DFT results

an isolated pair of neutral Ge and Tl atoms (lowest electronic state found, relative to the separate atoms) was studied in scalar-relativistic PBE0 (remark: not checked against measurements), where its V(r = 0.8 Å) equals 563.0 eV, its V(r = 0.9 Å) equals 348.4 eV and its V(r = 1 Å) equals 217.6 eV.

Within scalar-relativistic CCSD(T), the nitrogen–bromine neutral-atom pair in isolation (lowest-energy state found, with respect to the isolated atoms) (remark: not checked against measurements) is found to have a V(r = 0.125 Å) of 11491.4 eV, a V(r = 0.15 Å) of 8270.4 eV, a V(r = 0.2 Å) of 4750.2 eV, a V(r = 0.25 Å) of 3046.6 eV, a V(r = 0.4 Å) of 991.5 eV and a V(r = 0.45 Å) of 713.5 eV.

an isolated pair of neutral Sr and Re atoms (lowest electronic state found, relative to the separate atoms) was studied in scalar-relativistic LDA (remark: not checked against measurements; lacks spin-orbit coupling, which matters here), where its V(r = 1.1 Å) equals 139.6 eV, its V(r = 1.2 Å) equals 87.97 eV, its V(r = 1.3 Å) equals 55.61 eV, its V(r = 1.4 Å) equals 34.64 eV, its V(r = 1.5 Å) equals 21.02 eV and its V(r = 1.6 Å) equals 12.38 eV.

the gallium–rhodium neutral-atom pair in isolation (lowest-energy state found, with respect to the isolated atoms) was studied in scalar-relativistic PBE0 (remark: not checked against measurements), where its V(r = 0.7 Å) equals 623.6 eV, its V(r = 0.8 Å) equals 375.1 eV, its V(r = 0.9 Å) equals 234.0 eV, its V(r = 1 Å) equals 147.6 eV, its V(r = 1.1 Å) equals 93.19 eV and its V(r = 1.2 Å) equals 58.10 eV.

the nitrogen–titanium neutral-atom pair in isolation (lowest-energy state found, with respect to the isolated atoms) was studied in scalar-relativistic r2SCAN (remark: not checked against measurements; r2SCAN's free Ti atom has a configuration that isn't the lowest in CCSD(T)), where its V(r = 1.3 Å) equals -2.330 eV and its V(r = 1.4 Å) equals -4.106 eV.

Within scalar-relativistic ωB97M-V, the beryllium–strontium neutral-atom pair in isolation (lowest-energy state found, with respect to the isolated atoms) (remark: not checked against measurements) is found to have a V(r = 1.4 Å) of 10.90 eV, a V(r = 1.5 Å) of 8.418 eV, a V(r = 1.6 Å) of 6.711 eV, a V(r = 1.8 Å) of 4.495 eV, a V(r = 2 Å) of 3.131 eV and a V(r = 2.2 Å) of 2.195 eV.

Within scalar-relativistic CCSD(T), an isolated pair of neutral Rb and Nb atoms (lowest electronic state found, relative to the separate atoms) (remark: not checked against measurements) is found to have a V(r = 0.4 Å) of 4438.1 eV, a V(r = 0.45 Å) of 3238.5 eV, a V(r = 0.5 Å) of 2315.3 eV, a V(r = 0.6 Å) of 1257.4 eV, a V(r = 0.7 Å) of 749.4 eV and a V(r = 0.8 Å) of 474.7 eV.

Within scalar-relativistic LDA, the sodium–tellurium neutral-atom pair in isolation (lowest-energy state found, with respect to the isolated atoms) (remark: not checked against measurements) is found to have a V(r = 1.3 Å) of 26.58 eV, a V(r = 1.4 Å) of 17.98 eV, a V(r = 1.5 Å) of 12.19 eV, a V(r = 1.6 Å) of 8.131 eV, a V(r = 1.8 Å) of 3.073 eV and a V(r = 2 Å) of 0.381 eV.

Within scalar-relativistic ωB97M-V, an isolated pair of neutral Te and W atoms (lowest electronic state found, relative to the separate atoms) (remark: not checked against measurements) is found to have a V(r = 0.4 Å) of 8356.7 eV, a V(r = 0.45 Å) of 5775.0 eV, a V(r = 0.5 Å) of 4123.5 eV, a V(r = 0.6 Å) of 2256.4 eV, a V(r = 0.7 Å) of 1291.2 eV and a V(r = 0.8 Å) of 762.7 eV.

Within scalar-relativistic Hartree-Fock, the gallium–silver neutral-atom pair in isolation (lowest-energy state found, with respect to the isolated atoms) (remark: not checked against measurements) is found to have a V(r = 2.2 Å) of 0.374 eV.

Within scalar-relativistic MP2, the potassium–gallium neutral-atom pair in isolation (lowest-energy state found, with respect to the isolated atoms) (remark: not checked against measurements) is found to have a V(r = 1.8 Å) of 5.542 eV, a V(r = 2 Å) of 2.868 eV, a V(r = 2.2 Å) of 1.378 eV, a V(r = 2.4 Å) of 0.569 eV, a V(r = 2.6 Å) of 0.172 eV and a V(r = 2.8 Å) of -0.185 eV.

Within scalar-relativistic LDA, the rubidium–molybdenum neutral-atom pair in isolation (lowest-energy state found, with respect to the isolated atoms) (remark: not checked against measurements; the basis may hold a barely bound electron too tightly) is found to have a V(r = 0.35 Å) of 6415.5 eV.